Computed values

According to optB88-vdW//r2SCAN+rVV10, the reaction [C8H18O3P]* + Mo(CO)6 → [C8H18O3P]Mo(CO)5* + CO at a full inhibitor layer of octylphosphonic acid (bound by OctPO3H2 → PC8H18O3* + ½ H2; 5.4 per nm²), less one molecule per cell, on clean W(110) surface (A = 1.48 nm² per cell) (remark: not checked against measurements; from a constrained structure, not a true saddle; the reference layer relaxed to a lower form) has an E_TS − E(separated reactants) of 4.48 eV and an activation barrier from the adsorbed state of 5.19 eV. At the rev-vdW-DF2//r2SCAN+rVV10 level, the reaction O-[C3H9Si]* + MoCl5 → O-MoCl4* + [C3H9Si]Cl at a full inhibitor layer of (dimethylamino)trimethylsilane (bound by SiMe3(NMe2) + H* → SiC3H9* + C2H7N; 2.5 per nm²) on amorphous HfO2 film surface with an areal OH density of 6.7/nm² (A = 1.19 nm² per cell) (remark: not checked against measurements; an unconfirmed saddle; one patch of a glass that a learned potential made; other bonds change too) shows an E_TS − E(separated reactants) of 0.84 eV and an activation barrier from the adsorbed state of 1.45 eV. At the optB88-vdW//r2SCAN+rVV10 level, the reaction Ru(EtCp)(dmpd) → Ru(dmpd)* + EtCp* (Ru(EtCp)(dmpd) = (2,4-dimethylpentadienyl)(ethylcyclopentadienyl)ruthenium) at a full inhibitor layer of butanethiol (bound by BuSH → C4H9S* + ½ H2; 5.6 per nm²), less one molecule per cell, on bare (100) face of TiN (A = 1.78 nm² per cell) (remark: not checked against measurements; from a constrained structure, not a true saddle; the reference layer relaxed to a lower form) shows an E_TS − E(separated reactants) of 5.75 eV and a shift of the transition-state energy by the inhibitor, inhibited less uninhibited surface, each at its best site of 5.56 eV. According to r2SCAN+rVV10, the reaction O-[C3H9Si]* + MoCp2H2 → O-MoH(C5H5)2* + [C3H9Si]H (MoCp2H2 = bis(cyclopentadienyl)dihydridomolybdenum) at a full inhibitor layer of (dimethylamino)trimethylsilane (bound by SiMe3(NMe2) + H* → SiC3H9* + C2H7N; 2.8 per nm²) on amorphous SiO2 with 4.1 OH per nm² (1.45 nm² cell) (remark: not checked against measurements; a spectator ligand has slipped on or left its metal; one patch of a glass that a learned potential made; the slab has a lower form) has an E_TS − E(separated reactants) of 3.07 eV and an activation barrier from the adsorbed state of 3.67 eV. At the rev-vdW-DF2//r2SCAN+rVV10 level, the reaction Mo(C6H6)2 → C12H11Mo* + H* (by C-H scission) at a full inhibitor layer of acetylacetone (enol) (bound by Hacac → C5H7O2* + ½ H2; 3.3 per nm²), less one molecule per cell, on bare Mo(110) (1.54 nm² cell) (remark: not checked against measurements; a spectator ligand has slipped on or left its metal; a structure isn't fully relaxed; from a constrained structure, not a true saddle) shows an E_TS − E(separated reactants) of 1.81 eV, an activation barrier from the adsorbed state of 2.50 eV and a shift of the transition-state energy by the inhibitor, inhibited less uninhibited surface, each at its best site of 4.74 eV. According to optB88-vdW//r2SCAN+rVV10, the reaction [C2H5O]* + MoOCl4 → Cl* + [C2H5O]MoOCl3 at a full inhibitor layer of ethanol (bound by EtOH + OH* → C2H5O* + H2O; 5.4 per nm²), less one molecule per cell, on amorphous Al2O3 film surface with an areal OH density of 7.2/nm² (A = 1.11 nm² per cell) (remark: not checked against measurements; an unconfirmed saddle; one patch of a glass that a learned potential made; the slab has a lower form) has an E_TS − E(separated reactants) of -0.52 eV and an activation barrier from the adsorbed state of 0.56 eV. At the r2SCAN+rVV10 level, the reaction Ru(cymene)(chd) → C16H21Ru* + H* (by C-H scission; Ru(cymene)(chd) = (1,3-cyclohexadiene)(p-cymene)ruthenium) at a full inhibitor layer of bis(dimethylamino)dimethylsilane (bound by SiMe2(NMe2)2 → SiC6H17N2* + ½ H2; 1.9 per nm²) on clean Ru(0001) surface (A = 1.57 nm² per cell) (remark: not checked against measurements; an unconfirmed saddle; the inhibitors move aside, over an unknown barrier) shows an E_TS − E(separated reactants) of 1.32 eV, an activation barrier from the adsorbed state of 2.09 eV and a shift of the transition-state energy by the inhibitor, inhibited less uninhibited surface, each at its best site of 3.68 eV. According to optB88-vdW//r2SCAN+rVV10, the reaction Ta(NMe2)5 → Ta(NMe2)4* + NMe2* (Ta(NMe2)5 = pentakis(dimethylamido)tantalum) at a full inhibitor layer of acetylacetone (enol) (bound by Hacac → C5H7O2* + ½ H2; 2.7 per nm²), less one molecule per cell, on bare Cu(111) (1.48 nm² cell) (remark: not checked against measurements; an unconfirmed saddle; the inhibitors move aside, over an unknown barrier) has an E_TS − E(separated reactants) of 0.59 eV, an activation barrier from the adsorbed state of 1.79 eV and a shift of the transition-state energy by the inhibitor, inhibited less uninhibited surface, each at its best site of 0.52 eV. According to rev-vdW-DF2//r2SCAN+rVV10, the reaction HfCl4 → HfCl3* + Cl* at a full inhibitor layer of aniline (bound by aniline → C6H6N* + H*; 2.7 per nm²), less one molecule per cell, on NiSi(010) without adsorbates, in the Pnma convention that takes b as the shortest axis (A = 1.13 nm² per cell) (remark: not checked against measurements; other bonds change too; the slab has a lower form) has an E_TS − E(separated reactants) of -0.91 eV, an activation barrier from the adsorbed state of 0.26 eV, a shift of the transition-state energy by the inhibitor, inhibited less uninhibited surface, each at its best site of 0.40 eV and an E(adsorbed products) − E(separated reactants) of -0.90 eV. At the HSE06-D3(BJ)//r2SCAN+rVV10 level, the reaction N-H* + HfCl4 → N-HfCl3* + HCl at a full inhibitor layer of 1,2,4-triazole (bound by triazole + NH2* → C2H2N3* + NH3; 3.4 per nm²), less one molecule per cell, on a-Si3N4 with 4.3 NH2/nm² and 4.3 NH/nm² (A = 1.16 nm² per cell) (remark: not checked against measurements; an unconfirmed saddle; its edge-sharing tetrahedra may be unusually reactive; one patch of a glass that a learned potential made; the slab has a lower form) shows an E_TS − E(separated reactants) of 0.12 eV, an activation barrier from the adsorbed state of 2.19 eV and a shift of the transition-state energy by the inhibitor, inhibited less uninhibited surface, each at its best site of 1.62 eV.